Computed values

Formula & Space group & Theory & Remark & Result \\
\hline
Sr4SnSiO8 & F222 & r²SCAN & - & shear modulus (Hill average) 29.13 GPa; Young's modulus (Hill average) 78.30 GPa; energy of mixing from Sr2SiO4 and Sr2SnO4 in the Fddd structure 23.86 meV/atom; Poisson's ratio (Hill average) 0.344; longitudinal speed of sound in a polycrystal 5.221 km/s; transverse speed of sound in a polycrystal 2.547 km/s \\
Ni6AuAg3In2 & P3m1 & PET-OMat-S (machine-learned potential) & - & shear modulus (Hill average) 32.63 GPa; Young's modulus (Hill average) 88.99 GPa; elastic constant C11 147.9 GPa; elastic constant C12 81.00 GPa; elastic constant C13 85.93 GPa; elastic constant C33 185.1 GPa \\
IrNi6CuAg4 & Imm2 & PET-OMat-S (machine-learned potential) & - & shear modulus (Hill average) 52.20 GPa; Young's modulus (Hill average) 140.5 GPa; highest zone-centre vibration of the computed cell 238.4 cm⁻¹; energy of mixing from IrNi6Cu5 and IrNi6Ag5 in the Immm structure 25.68 meV/atom; Poisson's ratio (Hill average) 0.345; longitudinal speed of sound in a polycrystal 4.544 km/s \\
MgPb7Se4S4 & Cm & PET-OMAD-S (machine-learned potential) & - & shear modulus (Hill average) 23.65 GPa; Young's modulus (Hill average) 60.95 GPa; highest zone-centre vibration of the computed cell 223.2 cm⁻¹; energy of mixing from MgPb7Se8 and MgPb7S8 in the C2/m structure 7.479 meV/atom; Poisson's ratio (Hill average) 0.289; longitudinal speed of sound in a polycrystal 3.231 km/s \\
InGa7P6As2 & Cm & PET-OMat-S (machine-learned potential) & - & shear modulus (Hill average) 41.92 GPa; Young's modulus (Hill average) 104.2 GPa; Poisson's ratio (Hill average) 0.243; Vickers hardness (empirical estimate) 6.330 GPa \\
CsRb3Pd2H8 & P-4 & PBEsol & - & shear modulus (Hill average) 6.09 GPa; Young's modulus (Hill average) 16.00 GPa; highest zone-centre vibration of the computed cell 1857 cm⁻¹; energy of mixing from Cs2PdH4 and Rb2PdH4 in the P42/mnm structure 2.352 meV/atom; Poisson's ratio (Hill average) 0.314; longitudinal speed of sound in a polycrystal 2.554 km/s \\
La3RuIn & P63/mmc & PET-OMat-S (machine-learned potential) & - & shear modulus (Hill average) 20.88 GPa; Young's modulus (Hill average) 52.51 GPa; elastic constant C11 62.31 GPa; elastic constant C12 18.29 GPa; elastic constant C13 21.59 GPa; elastic constant C33 80.34 GPa \\
Yb2H2BrCl & P4mm & PBEsol & - & shear modulus (Hill average) 24.94 GPa; Young's modulus (Hill average) 60.80 GPa; energy of mixing from YbHCl and YbHBr in the P4/nmm structure 5.048 meV/atom; Poisson's ratio (Hill average) 0.219; longitudinal speed of sound in a polycrystal 3.011 km/s; transverse speed of sound in a polycrystal 1.806 km/s \\
Sc4Tl3InSe8 & R-3m & PBEsol & - & shear modulus (Hill average) 28.77 GPa; Young's modulus (Hill average) 72.27 GPa; elastic constant C11 85.91 GPa; elastic constant C12 24.83 GPa; elastic constant C13 32.80 GPa; elastic constant C33 92.38 GPa \\
ordered InTe0.5S0.5 & Pmn21 & r²SCAN & doubtful: it relaxed to a cell whose proportions differ from the given one's by over 8% & shear modulus (Hill average) 14.53 GPa; Young's modulus (Hill average) 35.20 GPa; Poisson's ratio (Hill average) 0.211; longitudinal speed of sound in a polycrystal 2.720 km/s; transverse speed of sound in a polycrystal 1.645 km/s \\
Ca3MgB16 & Pm & MACE-MPA-0 (machine-learned potential) & - & shear modulus (Hill average) 99.66 GPa; Young's modulus (Hill average) 246.8 GPa; highest zone-centre vibration of the computed cell 1010 cm⁻¹; energy of mixing from MgB4 and CaB4 in the Pnma structure 5.031 meV/atom; Poisson's ratio (Hill average) 0.238; longitudinal speed of sound in a polycrystal 10.25 km/s \\
Al4TiGeO10 & Amm2 & PBEsol & - & shear modulus (Hill average) 99.44 GPa; Young's modulus (Hill average) 255.6 GPa; Poisson's ratio (Hill average) 0.285 \\
LaAgF4 & P4/mmm & PET-MAD-S 1.6 (machine-learned potential) & - & shear modulus (Hill average) 24.15 GPa; Young's modulus (Hill average) 65.15 GPa; elastic constant C11 137.3 GPa; elastic constant C12 57.38 GPa; elastic constant C13 45.71 GPa; elastic constant C33 90.92 GPa \\
In5Ga2AsSb6 & Cm & PBEsol & - & shear modulus (Hill average) 22.94 GPa; Young's modulus (Hill average) 58.92 GPa; Poisson's ratio (Hill average) 0.284; Vickers hardness (empirical estimate) 3.463 GPa \\
Na2PtC6N6 & P-31m & SevenNet-l3i5+D3(BJ) (machine-learned potential) & - & shear modulus (Hill average) 9.31 GPa; Young's modulus (Hill average) 24.15 GPa; elastic constant C11 26.81 GPa; elastic constant C12 15.40 GPa; elastic constant C13 16.07 GPa; elastic constant C33 30.39 GPa \\
Ta2W2O11 & R-3m & rVV10 & - & shear modulus (Hill average) 25.56 GPa; Young's modulus (Hill average) 66.34 GPa; elastic constant C11 151.8 GPa; elastic constant C12 76.92 GPa; elastic constant C13 32.11 GPa \\